When In2SiO in I-42d is calculated with GGA-PBEsol (remark: without LO-TO splitting), the ω_max(Γ) is 356 1/cm.
When SnAgSr in P6_3/mmc is calculated with SOGGA, the atomic volume is 26.1 Å3/atom.
We ran PET-MAD-S 1.6 (machine-learned potential) on Al4Ir5RuMo2 in I4/mmm (under uniaxial strain of +1.6% in the [100] direction) and found that its atomic volume is 14.0 Å3/atom.
We ran GGA-PBEsol on SnIrCa in P4/nmm (remark: without LO-TO splitting) and found that its ω_max(Γ) is 208 1/cm.
We ran GGA-PBEsol on Al2PtRu2Ti in Cmmm and found that its compression modulus is 223 GPa.
We ran MS0 on Ba2SrSnO in P4/mmm and found that its theoretical bandgap energy is 0.00 eV.
We ran GGA-PBEsol on W3ZrB4 in Pmm2 and found that its lowest optical-branch frequency at the BZ center (negative for an imaginary mode) is 118.4 1/cm, its electron-phonon coupling strength λ is 0.513 and its mean free path of electrons at room temperature is 6.247 nm.
When Hg2Cu3S5 in R3m is calculated with PET-OMat-S (machine-learned potential), the compression modulus is 66 GPa.
We ran optPBE-vdW on Ni6Ge2Si in P-62m (remark: doubtful: it relaxed to a cell whose proportions differ from the given one's by over 8%) and found that its E_form is -0.35 eV per atom.
We ran r²SCAN on MoNbTi3Si3 in P4mm (constrained to the Ti3NbMoAl3 lattice) and found that its density of states N(E) averaged over approximately E_F ± 0.2 eV is 0.432 states/eV per atom, its DOS spin polarization near E_F is -0.03 % and its largest local magnetic moment (spin contribution) is 0.699 Bohr magnetons.
We ran QSGW on Cd2YSbO6 in R3 and found that its theoretical minimum direct band gap is 4.564 eV.
We ran r²SCAN on Hf3TaN4 in P-6m2 and found that its E_form is -1.69 eV per atom.